Simulation summary

Q: What does r²SCAN give for LiMn2Al(110) surface (F-43m)?
A: The work function is 4.20 eV.

Q: What does r²SCAN give for Ca2Ru3Ir2B4(010) surface (Fmmm)?
A: The work function is 2.27 eV.

Task: estimate the r²SCAN result for Mn2RhPt(102) surface (Pmmm).
Answer: work function 4.55 eV

Task: estimate the r²SCAN result for Mn2Cu3Ga(21-31) surface (R-3m).
Answer: work function 4.13 eV

Task: estimate the PBEsol result for WAsBr(001) surface (Pnma).
Answer: work function 5.26 eV

In experiments on HgTe (F-43m), the work function is 5.9 eV.
Q: What does r2SCAN+rVV10 give for the (0001) surface of HgTe (P-3m1)?
A: The work function is 5.27 eV.

Task: estimate the r²SCAN result for the (411) surface of Pd8Si (I4/mmm).
Answer: work function 4.84 eV

Task: estimate the PBEsol result for the (01-18) surface of ZrTa2N2 (R-3m).
Answer: work function 3.70 eV

Task: estimate the r²SCAN result for the (11-22) surface of Fe2CoSb3 (P63/mmc).
Answer: work function 4.57 eV

Task: estimate the r²SCAN result for the (11-22) surface of Nb5Si3 (P63/mcm).
Answer: work function 4.12 eV

Task: estimate the r²SCAN result for the (001) surface of GaV4O10 (C2/m).
Answer: work function 5.48 eV

Task: estimate the r²SCAN result for YCoGe2(111) surface (Cmcm) (spin polarisation off).
Answer: work function 3.90 eV

Task: estimate the r²SCAN result for Nb3Mn3BeSi2(20-21) surface (P-62m).
Answer: work function 4.30 eV

Task: estimate the r²SCAN result for MnFe2(103) surface (I4/mmm).
Answer: work function 4.48 eV

Q: What does r²SCAN give for the (001) surface of BaTi3N4 (P4/nmm)?
A: The work function is 2.23 eV.

Q: What does r²SCAN give for the (110) surface of ScNiCuAl (F-43m) (no spin)?
A: The work function is 3.83 eV.

Q: What does r²SCAN give for the (210) surface of LuRu2Sn (Fm-3m)?
A: The work function is 3.95 eV.

Task: estimate the r²SCAN result for FeBeSi(110) surface (I4mm) (spin polarisation off).
Answer: work function 4.49 eV

Task: estimate the r²SCAN result for Nb6NiAl(111) surface (Pm-3).
Answer: work function 3.86 eV

Task: estimate the r²SCAN result for the (100) surface of Mg2Pd6Pt (P42/mnm).
Answer: work function 4.25 eV

Q: What does r²SCAN give for Nb6BiSb(111) surface (Pm-3)?
A: The work function is 3.83 eV.

Q: What does r2SCAN+rVV10 give for the (10-10) surface of Co2Rh (P-3m1)?
A: The work function is 4.66 eV.

In experiments on VN (Fm-3m), the work function is 2.75 eV (thermionic emission).
Task: estimate the r²SCAN result for VN(20-23) surface (P6_3/mmc).
Answer: work function 3.96 eV

Q: What does r2SCAN+rVV10 give for La3AlO(110) surface (Pm-3m)?
A: The work function is 2.77 eV.